compound, system, functional, remark, ¹⁷O quadrupole coupling constant (C_Q) [MHz]
amorphous InGaZnO4 of low density (5.24 g/cm³), "O atom (bonded to 2 In and 1 Ga; 3.12 Å from the defect) at an O vacancy (charge +2; the missing O was bonded to 2 In and 1 Ga; nearest metals In at 2.4 Å, Ga at 2.5 Å, In at 2.6 Å, Ga at 3.2 Å and In at 3.4 Å)", LAK on r2SCAN geometries, such values missed their lab check; a learned potential made the glass, 4.43